Calculated properties

When the reaction O-Hf(OiPr)3* + H2O → O-Hf(OH)(OiPr)2* + iPrOH (co-reactant's ligand exchange; following O-H* + Hf(OiPr)4 → O-Hf(OiPr)3* + iPrOH; the grafted Hf is bonded to one O and one OH of the surface) on α-cristobalite SiO2(101) with 4.9 single silanols per nm² (1.63 nm² cell) is calculated with ωB97M-V//r2SCAN+rVV10 (remark: r2SCAN+rVV10 missed its lab check on barriers; the reference surface relaxed to a lower form), the energy barrier measured from the adsorbed state is 0.51 eV, the E_TS relative to separated reactants is -0.37 eV, the reverse activation barrier measured from the adsorbed final state is 0.36 eV and the max(E_j − E_i) over all states i and later states j of the reaction path, including the desorbed state is 1.07 eV.

We ran RPBE//r2SCAN+rVV10 on the reaction SiHCl3(g) → SiHCl2* + Cl* (dissociative adsorption) at the two atoms of one dimer (bare Si and bare Si) on Si(001)-(2×1) with spectator H adatoms and a single Ge atom in the closest equivalent top-layer site without a direct bond to the reaction site (2.36 nm² slab cell) (remark: r2SCAN+rVV10 missed its lab check on barriers) and found that its energy barrier measured from the adsorbed state is 0.29 eV, its E_TS relative to separated reactants is 0.43 eV, its ΔE‡_rev is 1.93 eV and its overall kinetic barrier (largest cumulative energy climb between any state and a later one) is 0.43 eV.

When the reaction H* + H* → H2(g) (recombinative desorption) at the two atoms of the upper terrace's last dimer (Si-H and Si-H) on H-terminated Si(001)-(2×1) with rebonded SB steps (4.73 nm² slab cell) is calculated with HSE06-D3(BJ)//r2SCAN+rVV10 with a CCSD(T) cluster correction (remark: r2SCAN+rVV10 missed its lab check on barriers; a bare dimer is flat rather than buckled in some state), the activation barrier is 2.81 eV and the reverse activation barrier measured from the adsorbed final state is 0.81 eV.